Calculated properties

Task: estimate the DFT (r2SCAN) result for the RuCo3Sc2 (10-10) surface [P6_3/mmc] (remark: on (10−10), O next to Sc, H to Co and Sc).
Answer: E_a(H2O* dissociation, r2SCAN) 0.22 eV and r2SCAN TS energy for H2O dissociation relative to the gas-phase molecule and clean surface -0.773 eV

Q: What does DFT (r2SCAN) give for the (110) surface of FeSn2 [I4/mcm] (remark: on the second side of (110), O next to Fe, H to Sn)?
A: The E_a(H2O* dissociation, r2SCAN) is 0.44 eV, the DFT-r2SCAN reaction barrier for H2O dissociation starting from the free molecule and clean surface is 0.21 eV and the r2SCAN TS energy for H2O dissociation relative to the gas-phase molecule and clean surface is 0.212 eV.

Q: What does DFT (r2SCAN) give for the Ga6Co5 (001) surface [Immm] (remark: on (001), O next to Ga, H to Co)?
A: The E_a(H2O* dissociation, r2SCAN) is 1.04 eV, the DFT-r2SCAN reaction barrier for H2O dissociation starting from the free molecule and clean surface is 0.70 eV and the r2SCAN TS energy for H2O dissociation relative to the gas-phase molecule and clean surface is 0.704 eV.

Q: What does DFT (r2SCAN) give for the (001) surface of FeRhSb4 [P-1] (remark: on (001), O next to Fe, H to Sb)?
A: The E_a(H2O* dissociation, r2SCAN) is 1.13 eV, the DFT-r2SCAN reaction barrier for H2O dissociation starting from the free molecule and clean surface is 0.67 eV, the DFT-r2SCAN energy of side-by-side H2O dissociation products is 0.20 eV and the r2SCAN TS energy for H2O dissociation relative to the gas-phase molecule and clean surface is 0.667 eV.

Q: What does DFT (r2SCAN) give for the (130) surface of Zr4BN2 [Cmcm] (remark: on (130), O nearest to Zr, H to B)?
A: The E_a(H2O* dissociation, r2SCAN) is 0.11 eV.

Q: What does DFT (r2SCAN) give for the Nb2Zr2C3 (001) surface [C2/m] (remark: on (001), next to Nb)?
A: The E_a(H2O* dissociation, r2SCAN) is 0.15 eV and the r2SCAN TS energy for H2O dissociation relative to the gas-phase molecule and clean surface is -0.866 eV.

Task: estimate the DFT (r2SCAN) result for the Ir2FeU (111) surface [P4/mmm] (remark: on (111), O next to U, H to Ir and U).
Answer: E_a(H2O* dissociation, r2SCAN) 0.35 eV, DFT-r2SCAN energy of side-by-side H2O dissociation products -1.57 eV and r2SCAN TS energy for H2O dissociation relative to the gas-phase molecule and clean surface -0.474 eV

Q: What does DFT (r2SCAN) give for the Be2Hf (10-11) surface [P6/mmm] (remark: on (10−11), O next to Hf, H to Be and Hf)?
A: The E_a(H2O* dissociation, r2SCAN) is 0.35 eV, the DFT-r2SCAN energy of side-by-side H2O dissociation products is -2.45 eV and the r2SCAN TS energy for H2O dissociation relative to the gas-phase molecule and clean surface is -0.765 eV.

Q: What does DFT (r2SCAN) give for the (20-1) surface of Na3ZnSb3 [C2/m] (remark: on (20−1), O next to Na and Zn, H to Na and Sb)?
A: The E_a(H2O* dissociation, r2SCAN) is 0.90 eV, the DFT-r2SCAN reaction barrier for H2O dissociation starting from the free molecule and clean surface is 0.29 eV and the r2SCAN TS energy for H2O dissociation relative to the gas-phase molecule and clean surface is 0.286 eV.

Task: estimate the DFT (r2SCAN) result for the InGe6Se8 (0001) surface [R-3] (remark: on (0001), O next to Ge, H to Se).
Answer: E_a(H2O* dissociation, r2SCAN) 0.97 eV and DFT-r2SCAN reaction barrier for H2O dissociation starting from the free molecule and clean surface 0.71 eV

Task: estimate the DFT (r2SCAN) result for the Ru3Mo (0001) surface [P-6m2] (remark: on the second side of (0001), next to Ru).
Answer: E_a(H2O* dissociation, r2SCAN) 0.79 eV, DFT-r2SCAN reaction barrier for H2O dissociation starting from the free molecule and clean surface 0.28 eV, DFT-r2SCAN energy of side-by-side H2O dissociation products -0.97 eV and r2SCAN TS energy for H2O dissociation relative to the gas-phase molecule and clean surface 0.277 eV

Q: What does DFT (r2SCAN) give for the CoMgSi2 (110) surface [Cmcm] (remark: on (110), O next to Mg, H to Co)?
A: The E_a(H2O* dissociation, r2SCAN) is 0.57 eV, the r2SCAN TS energy for H2O dissociation relative to the gas-phase molecule and clean surface is -0.455 eV and the DFT-r2SCAN energy of side-by-side H2O dissociation products is -1.75 eV.

Q: What does DFT (r2SCAN) give for the Cu2BaSb2 (116) surface [I4/mmm] (remark: on (116), O next to Ba and Cu, H to Cu and Sb)?
A: The E_a(H2O* dissociation, r2SCAN) is 1.02 eV, the DFT-r2SCAN reaction barrier for H2O dissociation starting from the free molecule and clean surface is 0.27 eV and the r2SCAN TS energy for H2O dissociation relative to the gas-phase molecule and clean surface is 0.274 eV.

Q: What does DFT (r2SCAN) give for the (001) surface of La4Co2Sn5 [Amm2] (remark: on the La side of (001), O next to La, H to La and Sn)?
A: The E_a(H2O* dissociation, r2SCAN) is 0.49 eV and the r2SCAN TS energy for H2O dissociation relative to the gas-phase molecule and clean surface is -0.205 eV.

Q: What does DFT (r2SCAN) give for the (-121) surface of ScTi9N9 [P-1] (remark: on (−121), O next to Sc, H to N and Sc)?
A: The E_a(H2O* dissociation, r2SCAN) is 0.30 eV and the r2SCAN TS energy for H2O dissociation relative to the gas-phase molecule and clean surface is -0.388 eV.

Task: estimate the DFT (r2SCAN) result for the nickel monosilicide (110) surface [Pmmn] (remark: on (110), O next to Si, H to Ni).
Answer: E_a(H2O* dissociation, r2SCAN) 0.69 eV, DFT-r2SCAN reaction barrier for H2O dissociation starting from the free molecule and clean surface 0.50 eV, DFT-r2SCAN energy of side-by-side H2O dissociation products -0.35 eV and r2SCAN TS energy for H2O dissociation relative to the gas-phase molecule and clean surface 0.505 eV

Q: What does DFT (r2SCAN) give for the NiHf4Si (211) surface [P4/mcc] (remark: on (211), next to Hf)?
A: The E_a(H2O* dissociation, r2SCAN) is 0.10 eV and the r2SCAN TS energy for H2O dissociation relative to the gas-phase molecule and clean surface is -1.073 eV.

Q: What does DFT (r2SCAN) give for the (001) surface of TiMoN2 [Pmmn] (remark: on (001), next to Mo)?
A: The E_a(H2O* dissociation, r2SCAN) is 0.58 eV, the DFT-r2SCAN energy of side-by-side H2O dissociation products is -1.86 eV and the r2SCAN TS energy for H2O dissociation relative to the gas-phase molecule and clean surface is -0.183 eV.

Q: What does DFT (r2SCAN) give for the SnHfCu2 (11-20) surface [P6_3/mmc] (remark: on (11−20), O next to Hf, H to Cu and Hf)?
A: The E_a(H2O* dissociation, r2SCAN) is 0.51 eV, the DFT-r2SCAN energy of side-by-side H2O dissociation products is -2.59 eV and the r2SCAN TS energy for H2O dissociation relative to the gas-phase molecule and clean surface is -0.785 eV.

Task: estimate the DFT (r2SCAN) result for the Sn2Nb3Ti3 (10-11) surface [R32] (remark: on (10−11), next to Ti).
Answer: E_a(H2O* dissociation, r2SCAN) 0.24 eV and r2SCAN TS energy for H2O dissociation relative to the gas-phase molecule and clean surface -0.659 eV

Q: What does DFT (r2SCAN) give for the famatinite Ga3InAs4 (102) surface (remark: on (102), O next to Ga, H to As)?
A: The E_a(H2O* dissociation, r2SCAN) is 0.76 eV, the r2SCAN TS energy for H2O dissociation relative to the gas-phase molecule and clean surface is -0.073 eV and the DFT-r2SCAN energy of side-by-side H2O dissociation products is -0.42 eV.

Task: estimate the DFT (r2SCAN) result for the Nb2TaB4 (112) surface [Immm] (remark: on (112), O next to Nb, H to B and Nb).
Answer: E_a(H2O* dissociation, r2SCAN) 0.50 eV, r2SCAN TS energy for H2O dissociation relative to the gas-phase molecule and clean surface -0.445 eV and DFT-r2SCAN energy of side-by-side H2O dissociation products -1.82 eV

Task: estimate the DFT (r2SCAN) result for the Zn4Zr3Mg (100) surface [I4/mmm] (remark: on (100), next to Zr).
Answer: E_a(H2O* dissociation, r2SCAN) 0.47 eV and r2SCAN TS energy for H2O dissociation relative to the gas-phase molecule and clean surface -0.486 eV